DFT results

According to DFT (PBEsol), orthorhombic CuGeO$_3$ (remark: not the ground state) has a largest single-site spin moment (m$_{max}$) of 0.682 μB.
At the LAK level, a Sn$_\text{Cr}$ center in potassium chromium oxide (KCrO$_2$) (space group C2/m) (1 in 8) shows a largest single-site spin moment (m$_{max}$) of 2.877 μB.
At the hybrid DFT (HSE06) level, the (11-20) surface of KIrF6 (space group R-3m) (3.8 Å film) shows a largest single-site spin moment (m$_{max}$) of 1.126 μB.
At the DFT (r2SCAN) level, Cr$_2$Co$_5$Ni intermetallic (space group I4/mmm) (remark: doubtful: the cells may be in different spin or electronic states, so their differences needn't come from the stated change) shows a largest single-site spin moment (m$_{max}$) of 2.429 μB and an excess enthalpy over a mechanical mixture of Pm$\bar{3}$m CrNi$_3$ and Pm$\bar{3}$m CrCo$_3$ of 7.621 meV atom⁻¹.
At the AM05 level, Ga3FeN4 (space group P-43m) (remark: not the ground state) shows a largest single-site spin moment (m$_{max}$) of 3.421 μB.
According to r2SCAN+rVV10, a (110)-oriented surface of TiVCoAl intermetallic (space group F$\bar{4}$3m) (8.4 Å film) (remark: doubtful) has a largest single-site spin moment (m$_{max}$) of 2.329 μB.
At the BEEF-vdW level, a (110)-oriented surface of Ir$_4$CoAl$_5$ intermetallic (space group P4/mmm) (8.4 Å film) (remark: doubtful) shows a largest single-site spin moment (m$_{max}$) of 0.379 μB.
According to r2SCAN+rVV10, vanadium manganese bromide (V$_2$MnBr$_6$) (space group C2/m) (remark: not the ground state) has a largest single-site spin moment (m$_{max}$) of 4.618 μB.
According to N12, a 2D sheet of hafnium vanadium tin sulfide (HfVSnS$_6$) (space group Cm) (1 layer) has a largest single-site spin moment (m$_{max}$) of 0.963 μB.
At the DFT (r2SCAN) level, the (110) surface of Ba2TbSbO6 (space group Fm-3m) (6.0 Å film) shows a largest single-site spin moment (m$_{max}$) of 5.843 μB.
At the r2SCAN+D3(BJ)-ATM level, a Re$_\text{W}$ center in zinc tungsten oxide (ZnWO$_4$) (space group P2/c) (1 in 4) (remark: doubtful: differences from other cells or methods may come from unequal k-meshes, smearings or other settings) shows a largest single-site spin moment (m$_{max}$) of 0.447 μB.
According to hybrid DFT (HSE06), a Br$_\text{S}$ center in Ni$_5$GeS$_2$ (space group I4/mmm) (1 in 8) has a largest single-site spin moment (m$_{max}$) of 0.022 μB.